First-principles data

h-BN monolayer, free-standing, with a 21.8° tilt grain boundary of 5- and 7-membered rings with like-atom N-N bonds, and one Sr atom, TS for passing through the sheet / r²SCAN+rVV10 / height relative to the layer mid-plane (negative below) -0.14 Å / Bader charge of Sr 1.52 e / Hirshfeld spin moment of Sr 0.00 Bohr magnetons / total magnetic moment 0.0 Bohr magnetons / shortest Sr-N distance 2.20 Å / shortest Sr-B distance 2.54 Å
one S atom on free-standing monolayer 1H-MoS2 with O in place of one S of the upper face, as landed from underneath / r²SCAN+rVV10 / height above the mid-plane of the sheet -3.56 Å / Bader charge on S -0.09 e / local magnetic moment of S (PAW sphere) 0.00 Bohr magnetons / shortest distance from the guest S to the sheet's S 1.91 Å / largest atomic shift in the 2D host lattice 0.05 Å / total spin magnetic moment 0.00 Bohr magnetons
1H-MoTe₂ monolayer, free-standing, with one top-side Te point vacancy and one Sc atom, adsorbed state for incidence from below / r²SCAN+rVV10 (remark: this method missed its lab check) / height relative to the layer mid-plane (negative below) -3.52 Å